DFT results

## a 5-layer stack of WS2 in AbA CaC BcB CbC BaB stacking, sites lettered from the bottom, anions in capitals
rev-vdW-DF2 with spin-orbit coupling results
remark: not checked against measurements
calculated electronic band gap: 0.98 eV

## bare Ir(111) surface, C atom (in C2H6NSi; bonded to 3 H and N; one of 2 alike) of reacted SiH3(NMe2) (split into C2H6NSi (on Ir) and 3 × H (on Ir)), 0.98 nm⁻² coverage
RPBE ΔSCF on r2SCAN+rVV10 geometries results
remark: its lab check passed, but had no case like this; other products may be lower; the hole is probably overscreened in this small cell; a charge-transfer final state, so the main line may lie higher
BE(C 1s) relative to the Fermi edge with single-line experimental calibration: 286.04 eV

## amorphous InGaZnO4, O atom (bonded to 1 In, 1 Ga and 1 Zn; to 1 In, 2 Ga and 1 Zn without the defect; 3.63 Å from the defect) at interstitial H (charge +1; as a hydroxyl; nearest metals Zn at 2.5 Å, Ga at 2.5 Å, In at 2.6 Å, Zn at 2.6 Å and In at 2.9 Å)
LAK on r2SCAN geometries results
remark: such values missed their lab check; a learned potential made the glass; includes a lasting rearrangement of the glass
¹⁷O quadrupolar coupling constant C_Q: -2.89 MHz

## MgO, Ce_Mg defect, charge state +2, free-carrier scattering neglected, defect concentration 1 × 10²⁰ cm⁻³
HSE06 (partly with r2SCAN force constants) + T-matrix and Boltzmann transport results
remark: the same calculation in r2SCAN missed its lab check on dopants that give free carriers; the defect's scattering is probably a little low
lattice thermal conductivity at 300 K with a boundary scattering length of 20 nm: 14.9 W m-1 K-1
lattice thermal conductivity at 300 K with a boundary scattering length of 100 nm: 21.6 W m-1 K-1
lattice thermal conductivity at 300 K with a boundary scattering length of 1000 nm: 28.0 W m-1 K-1

## amorphous SiO2 between W(110) electrodes with 1.8 more O per nm², O atom (bonded to 1 Si at 1.64 Å and 2 W at 2.18 Å; 1.7 Å into the amorphous SiO2 from the electrode's outer plane) in a stack
PBEsol ΔSCF on r2SCAN geometries results
remark: atoms' shifts narrowly missed their lab check; one small model of the interface; the stack has a lower, rebuilt form; the shift's zero is unsure by a few tenths of an eV
O 1s core-level shift with respect to the mean binding energy in a-SiO₂ 3–5.5 Å from the metal: -1.26 eV
initial-state O 1s core-level BE shift (zero at the mean line 3–5.5 Å from the metal in amorphous SiO₂): 0.34 eV
final-state screening component of the O 1s XPS shift relative to the mean line 3–5.5 Å into the amorphous SiO₂ from the metal: -1.60 eV

## gaseous SiCl, name: chlorosilylidyne radical
binary-encounter-Bethe (BEB) theory on Hartree-Fock orbitals with an ωB97M-V threshold results
remark: not checked against measurements
σ_ion (total, electron impact, 50 eV): 7.13 Å²
σ_ion (total, electron impact, 70 eV): 7.08 Å²
σ_ion (total, electron impact, 100 eV): 6.52 Å²
σ_ion (total, electron impact, 200 eV): 4.78 Å²
σ_ion (total, electron impact, 500 eV): 2.64 Å²
σ_ion (total, electron impact, 1000 eV): 1.56 Å²

## the gas-phase dissociative ionization e⁻ + Fe(PF3)2 → Fe(PF3) + PF3⁺ + 2 e⁻
r2SCAN-D4//ωB97X-D3(BJ) results
remark: not checked against measurements; a ground state's spin is unsure
Eth (thermochemical, 0 K): 12.49 eV

## gas-phase reaction ZrMeCl3 → ZrMeCl2 + Cl
a collision-limit estimate on PBE0-D3(BJ) results
remark: not checked against measurements
upper limit of log10 k∞ (k∞ in s⁻¹) at 200 °C: -36.9
upper limit of log10 k∞ (k∞ in s⁻¹) at 300 °C: -27.4
upper limit of log10 k∞ (k∞ in s⁻¹) at 400 °C: -20.8